Sc5GaTe4 in I4/m by r2SCAN+rVV10 → mean atomic volume 24.5 A^3/atom